| compound | symmetry | system | functional | theoretical electronic band gap [eV] |
|---|---|---|---|---|
| Ga2Mn2Si | - | film, in (0001) orientation,, thickness ≈ 10 Å, indices referred to the ordered cell, Pb substituted for the outermost Ga | HSEsol | 0.00 |
| RhPCl2 | P3m1 | sheet, 2 layers | HISS | 2.97 |
| Cd2SnSe2S2 | P1 | - | HSE06 | 2.02 |
| orthorhombic Nb2Ru5Ta | Pbam, no. 55 | (100) surface, 13.5 Å thick | HISS | 0.00 |
| HfZrMoIr | F-43m | - | r2SCAN | 0.00 |
| orthorhombic Br3KTl2 | Immm, no. 71 | (010) surface, 13.1 Å thick | r2SCAN | 3.51 |
| ThCuAsO | P4/nmm | - | N12-SX | 0.00 |
| trigonal CuNiSn2 | P-3m1, no. 164 | (10-10) surface, 13.9 Å thick | HSE06 | 0.00 |
| RbBS2 | - | (11-20) film, about 8 Å thick, with Cs for the outermost Rb | vdW-DF-C09 | 2.66 |
| orthorhombic GaIn4Te5 | Immm, no. 71 | - | HISS | 0.00 |
| DyCo2Si2 | I4/mmm | - | HSE06 | 0.00 |
| rhombohedral PSr2 | R-3m, no. 166 | (11-20) surface, 6.7 Å thick | HSE06 | 0.00 |